| Compound | Symmetry | experiment | Functional | Result |
|---|---|---|---|---|
| tetragonal SnAg3 | No. 139 | SnAg3 (Pmmn): density = 9.83 g/cm³ (aged filings) | r2SCAN+rVV10 | mass density 9.94 g/cm³; decomposition energy ΔEd (compound minus competing phases) 23 meV atom⁻¹; E_coh 3.22 eV atom⁻¹; D(EF) 0.29 per eV per atom |
| rhombohedral GaGeAsTe | No. 160 | - | r2SCAN+rVV10 | mass density 5.33 g/cm³; decomposition energy ΔEd (compound minus competing phases) 61 meV atom⁻¹; E_coh 3.36 eV atom⁻¹ |
| trigonal Cd2HfCN4 | No. 164 | - | r2SCAN | mass density 7.02 g/cm³; decomposition energy ΔEd (compound minus competing phases) 190 meV atom⁻¹; E_coh 4.80 eV atom⁻¹ |
| orthorhombic Sn2Ir2Mg | No. 59 | - | r2SCAN | mass density 11.43 g/cm³; decomposition energy ΔEd (compound minus competing phases) 2 meV atom⁻¹; E_coh 4.84 eV atom⁻¹; D(EF) 0.407 per eV per atom |
| hexagonal AlScCO | No. 186 | - | r2SCAN+rVV10 | mass density 3.59 g/cm³; decomposition energy ΔEd (compound minus competing phases) -37 meV atom⁻¹; E_coh 6.59 eV atom⁻¹ |
| rhombohedral SrBeAlB2O6F | No. 146 | - | r2SCAN | mass density 2.77 g/cm³; decomposition energy ΔEd (compound minus competing phases) 77 meV atom⁻¹; E_coh 6.35 eV atom⁻¹ |
| cubic CuTi3 | No. 223 | - | PBEsol | mass density 5.76 g/cm³; decomposition energy ΔEd (compound minus competing phases) 15 meV atom⁻¹; D(EF) 1.26 per eV per atom |
| trigonal B2P2O7F2 | No. 147 | - | r2SCAN | mass density 2.71 g/cm³; E_coh 5.67 eV atom⁻¹ |
| cubic Be3ZnSe4 | No. 215 | - | r2SCAN | mass density 4.57 g/cm³; decomposition energy ΔEd (compound minus competing phases) 25 meV atom⁻¹; E_coh 3.76 eV atom⁻¹ |
| orthorhombic SnMn3 | No. 63 | - | r2SCAN | mass density 7.09 g/cm³; E_coh 3.27 eV atom⁻¹; D(EF) 0.874 per eV per atom |
| trigonal Mo4Ga3Se10S | No. 150 | - | r2SCAN+rVV10 | mass density 5.88 g/cm³; decomposition energy ΔEd (compound minus competing phases) 7 meV atom⁻¹; E_coh 4.25 eV atom⁻¹ |
| orthorhombic Os2Pa | No. 36 | - | r2SCAN | mass density 18.96 g/cm³; decomposition energy ΔEd (compound minus competing phases) -4 meV atom⁻¹; E_coh 7.87 eV atom⁻¹; D(EF) 0.69 per eV per atom |
| monoclinic AlCaB3O7 | No. 7 | AlCaB3O7 (johachidolite, Cmme): density = 3.44 g/cm³ (calculated from X-ray cell) | r2SCAN | mass density 3.23 g/cm³; decomposition energy ΔEd (compound minus competing phases) 90 meV atom⁻¹; E_coh 6.54 eV atom⁻¹ |
| tetragonal In2Ba6NaO6 | No. 139 | - | r2SCAN | mass density 5.73 g/cm³; decomposition energy ΔEd (compound minus competing phases) 60 meV atom⁻¹; E_coh 4.54 eV atom⁻¹; D(EF) 0.10 per eV per atom |
| orthorhombic Nb2PbO6 | No. 38 | Nb2PbO6 (phase not stated): density = 6.6 g/cm³ (298 K) | r2SCAN+rVV10 | mass density 6.45 g/cm³; decomposition energy ΔEd (compound minus competing phases) 50 meV atom⁻¹; E_coh 6.35 eV atom⁻¹ |
| monoclinic PdNiS3 | No. 11 | - | r2SCAN+rVV10 | mass density 4.47 g/cm³; decomposition energy ΔEd (compound minus competing phases) 138 meV atom⁻¹; E_coh 4.04 eV atom⁻¹ |
| monoclinic Mg2Ag6CaGe4O12 | No. 12 | - | r2SCAN | mass density 6.41 g/cm³; decomposition energy ΔEd (compound minus competing phases) 26 meV atom⁻¹; E_coh 4.56 eV atom⁻¹; D(EF) 0.03 per eV per atom |
| orthorhombic PtK4 | No. 63 | - | r2SCAN+rVV10 | mass density 2.11 g/cm³; E_coh 1.97 eV atom⁻¹ |
| Ca2ZnSb2 | Pm | - | r2SCAN+rVV10 | mass density 4.74 g/cm³; decomposition energy ΔEd (compound minus competing phases) 0 meV atom⁻¹; E_coh 3.29 eV atom⁻¹ |
| tetragonal GaNaTe2 | No. 140 | - | r2SCAN+rVV10 | mass density 5.10 g/cm³; decomposition energy ΔEd (compound minus competing phases) -3 meV atom⁻¹; E_coh 3.00 eV atom⁻¹ |
| rhombohedral V2TiO7 | No. 148 | - | r2SCAN+U+rVV10 | mass density 2.94 g/cm³ |
| rhombohedral Ga3CoZn2O8 | No. 166 | - | r2SCAN | mass density 6.20 g/cm³; decomposition energy ΔEd (compound minus competing phases) 9 meV atom⁻¹; E_coh 4.66 eV atom⁻¹ |
| GeSe2 | Ibam | GeSe2 (layered, α-GeS2 type, P21/c): density = 4.39 g/cm³ | r2SCAN+D4 | mass density 4.31 g/cm³; decomposition energy ΔEd (compound minus competing phases) 37 meV atom⁻¹ |
| AgGaTeS | Pna21 | - | r2SCAN | mass density 5.40 g/cm³; decomposition energy ΔEd (compound minus competing phases) 21 meV atom⁻¹; E_coh 3.20 eV atom⁻¹ |